Calculated properties

| crystal | symmetry | system | theory | volume [Å³ per atom] |
|---|---|---|---|---|
| GaAlBAs3 | P3m1 | at 2.5 GPa | r2SCAN+D3(BJ) | 19 |